formula & system & functional & remark & result \\
\hline
hydrogenated amorphous silicon carbonitride (a-SiCN:H, 39 at.% H, Si$_{36}$N$_{22}$C$_{28}$H$_{54}$ cell) & reaction Si-C + HF → Si-F + H-C of one molecule with one Si-C bond, a single bond of length 1.87 Å selected for low TS energy, target Si bound to 4 C, departing C bound to 1 H plus 3 Si at 85°, 104° and 123° from the bond & transition-state theory on r²SCAN+rVV10 & not checked against measurements; the glass is a bond-switching model; no tunnelling or back reaction & log10 prefactor (s⁻¹, incl. ZPE term, 25 °C) 14.5; log10 of the rate constant in s⁻¹ from the pre-reaction complex at 400 °C 5.0; log10 per-bond rate (s⁻¹, equilibrated with 1 bar of gas, 400 °C) 2.3; log10 prefactor (s⁻¹, incl. ZPE term, 400 °C) 13.4; log10 of the rate constant in s⁻¹ from the pre-reaction complex at 900 °C 8.3; log10 per-bond rate (s⁻¹, equilibrated with 1 bar of gas, 900 °C) 3.9 \\
amorphous organosilica (SiCOH) with a quarter of its siloxane linkages replaced by Si-CH$_2$-Si (represented by Si$_{32}$C$_{16}$O$_{48}$H$_{32}$) & reaction Si-C + NH3 → Si-NH2 + H-C of one molecule with one Si-C bond, single typical site: bond length 1.87 Å, Si under attack with 2 O and 2 C neighbors, departing C with 2 H and 2 Si neighbors and angles to the bond of 109°, 110° and 111° & transition-state theory on r²SCAN+rVV10 & not checked against measurements; the glass is a bond-switching model; no tunnelling or back reaction & log10 prefactor (s⁻¹, incl. ZPE term, 900 °C) 10.5 \\
organosilicate glass (SiCOH) with two methyl groups to three Si (modelled as Si27C18O45H54) & reaction Si-O + NH3 → Si-NH2 + H-O of one molecule with one Si-O bond, at one 1.61 Å bond picked as typical, with the attacked Si bonded to 4 O, and the leaving O to 2 Si at an angle of 145° to the bond & transition-state theory on r²SCAN+rVV10 & not checked against measurements; the glass is a bond-switching model; no tunnelling or back reaction & log10 prefactor (s⁻¹, incl. ZPE term, 25 °C) 12.6; log10 of the rate constant in s⁻¹ from the pre-reaction complex at 400 °C -3.2; log10 per-bond rate (s⁻¹, equilibrated with 1 bar of gas, 400 °C) -6.8; log10 prefactor (s⁻¹, incl. ZPE term, 400 °C) 11.7; log10 of the rate constant in s⁻¹ from the pre-reaction complex at 900 °C 2.9; log10 per-bond rate (s⁻¹, equilibrated with 1 bar of gas, 900 °C) -1.5 \\
a-Si$_2$N$_2$O & reaction Si-O + HCl → Si-Cl + H-O of one molecule with one Si-O bond, one bond selected for low TS and product energies, r = 1.63 Å, CN(attacked Si) = 3 O + 1 N, CN(leaving O) = 2 Si, angle at the leaving atom 120° & transition-state theory on r²SCAN+rVV10 & not checked against measurements; a learned potential made the glass; the attacked bond doesn't fully break; no tunnelling or back reaction & log10 prefactor (s⁻¹, incl. ZPE term, 25 °C) 12.9; log10 of the rate constant in s⁻¹ from the pre-reaction complex at 400 °C 9.8; log10 per-bond rate (s⁻¹, equilibrated with 1 bar of gas, 400 °C) 2.3; log10 prefactor (s⁻¹, incl. ZPE term, 400 °C) 12.7; log10 of the rate constant in s⁻¹ from the pre-reaction complex at 900 °C 10.9; log10 per-bond rate (s⁻¹, equilibrated with 1 bar of gas, 900 °C) 3.5 \\